Relaxed structures from a DFT study of a recoiling W atom in WS2; 2H polytype, bonded to 6 S, 150-atom cell at 0 K, at r2SCAN+rVV10's lattice, 24° from pointing at a bonded neighbour, on a line that passes 1.0 Å from the S atom 2.2 Å ahead

They can include metastable forms, forms that only their symmetry keeps from distorting, and reference structures, such as a clean host or a free molecule. Many lattices were held, and may come from another functional. Learned potentials proposed many of the starting structures, and made any amorphous part.

A supercell after a recoil (100 S and 50 W atoms), relaxed in r2SCAN:
150
Lattice="6.3462 5.4959 -12.4532 1.5865 8.2439 12.4532 15.8654 0 0" pbc="T T T"
S 7.82 6.338 -10.781
S 10.994 6.37 -10.817
S 14.151 6.39 -10.798
S 17.309 6.405 -10.759
S 20.503 6.46 -10.544
W 7.824 4.529 -9.265
W 10.989 4.541 -9.258
W 9.376 7.213 -9.255
W 12.557 7.303 -9.252
W 20.487 4.485 -9.195
W 14.14 4.561 -9.236
W 17.323 4.568 -9.205
W 15.706 7.324 -9.226
W 18.919 7.399 -9.179
S 6.269 3.529 -7.699
S 9.402 3.609 -7.704
S 12.555 3.638 -7.682
S 15.719 3.648 -7.667
S 18.881 3.597 -7.657
S 7.896 6.338 -7.692
S 11 6.367 -7.696
S 14.13 6.393 -7.676
S 17.314 6.425 -7.663
S 20.962 5.98 -7.437
W 20.249 7.92 -6.922
S 4.633 4.557 -4.561
S 7.802 4.573 -4.565
S 10.97 4.576 -4.563
S 14.138 4.573 -4.574
S 17.318 4.56 -4.592
S 6.225 7.35 -4.562
S 9.388 7.327 -4.566
S 12.551 7.329 -4.572
S 15.717 7.335 -4.594
S 18.971 7.36 -4.635
S 7.801 10.084 -4.552
S 10.962 10.076 -4.561
S 14.136 10.081 -4.567
S 17.303 10.095 -4.563
S 20.494 10.095 -4.552
W 17.318 6.408 -3.063
W 3.035 3.661 -3.009
W 6.215 3.658 -3
W 9.385 3.662 -2.999
W 12.559 3.663 -3.002
W 15.731 3.662 -3.017
W 4.642 6.402 -3.02
W 7.806 6.406 -3.006
W 10.973 6.409 -3.006
W 14.144 6.409 -3.021
W 6.212 9.168 -2.993
W 9.382 9.156 -2.997
W 12.554 9.157 -3.008
W 15.728 9.156 -3.015
W 18.903 9.174 -3.018
S 17.312 4.6 -1.468
S 12.564 7.323 -1.451
S 15.748 7.312 -1.474
S 18.898 7.319 -1.495
S 3.033 1.836 -1.437
S 6.208 1.831 -1.434
S 9.382 1.836 -1.431
S 12.561 1.839 -1.429
S 15.733 1.844 -1.436
S 4.62 4.579 -1.448
S 7.798 4.58 -1.44
S 10.974 4.58 -1.441
S 14.154 4.583 -1.449
S 6.21 7.322 -1.447
S 9.385 7.32 -1.442
S 7.798 10.076 -1.431
S 10.971 10.071 -1.441
S 14.144 10.066 -1.448
S 17.312 10.068 -1.448
S 20.479 10.077 -1.439
S 6.147 3.633 1.633
S 9.34 3.634 1.636
S 4.556 6.367 1.638
S 7.739 6.384 1.607
S 10.938 6.402 1.618
S 6.159 9.131 1.618
S 9.366 9.143 1.593
S 18.869 9.134 1.649
S 12.556 9.151 1.622
S 7.787 11.899 1.647
S 10.991 11.87 1.626
S 14.162 11.885 1.636
S 2.92 3.613 1.681
S 12.547 3.68 1.731
S 14.116 6.401 1.666
S 17.268 6.373 1.688
S 15.724 9.144 1.654
S 17.33 11.903 1.675
S 20.469 11.906 1.664
S 15.647 3.588 1.906
W 4.557 4.538 3.203
W 7.737 4.562 3.181
W 10.877 4.601 3.202
W 17.229 4.564 3.246
W 6.159 7.295 3.177
W 9.332 7.321 3.155
W 12.526 7.343 3.197
W 15.685 7.33 3.234
W 18.871 7.308 3.219
W 7.778 10.026 3.162
W 10.96 10.045 3.174
W 20.457 10.047 3.205
W 14.135 10.064 3.201
W 17.303 10.062 3.22
W 14.061 4.675 3.328
S 7.751 6.4 4.729
S 10.887 6.467 4.738
S 6.188 9.114 4.738
S 9.358 9.127 4.725
S 2.971 3.591 4.753
S 6.161 3.643 4.753
S 9.293 3.671 4.764
S 4.591 6.374 4.758
S 17.284 6.416 4.787
S 14.083 6.522 4.827
S 18.884 9.135 4.776
S 12.528 9.164 4.753
S 15.712 9.166 4.78
S 15.615 3.842 5.036
S 12.344 3.999 4.962
S 3.033 7.325 7.898
S 6.207 7.325 7.896
S 9.382 7.33 7.899
S 12.553 7.337 7.904
S 15.731 7.334 7.905
S 4.624 10.065 7.892
S 7.799 10.066 7.897
S 10.971 10.071 7.899
S 14.142 10.072 7.899
S 17.315 10.065 7.891
W 1.45 6.415 9.465
W 4.62 6.41 9.457
W 7.795 6.41 9.455
W 10.968 6.417 9.461
W 14.142 6.425 9.465
W 3.037 9.158 9.457
W 6.209 9.157 9.457
W 9.384 9.158 9.461
W 12.557 9.164 9.465
W 15.732 9.164 9.462
S 3.039 7.332 11.023
S 6.207 7.325 11.017
S 9.38 7.326 11.021
S 12.555 7.332 11.027
S 15.729 7.337 11.029
